Computed values

one Ag atom on free-standing graphene with a V1 defect (single C vacancy), as adsorbed by r2SCAN+rVV10 → Bader partial charge of silver 0.47 e, μ_Ag (Hirshfeld) 0.14 Bohr magnetons, M_tot 1 Bohr magnetons, nearest-neighbour Ag–C distance 2.17 Å
WC (#187), vacancy-assisted Ag migration, on the C sublattice, in a pair with one C vacancy by r²SCAN → Bader atomic charge of silver in the transition-state configuration -0.39 e, magnetic moment of Ag at the transition state 0.0 Bohr magnetons, defect relaxation volume in the saddle-point configuration 16.0 Å³, shortest Ag-C interatomic distance at the saddle point 2.10 Å, shortest Ag-W interatomic distance at the saddle point 2.30 Å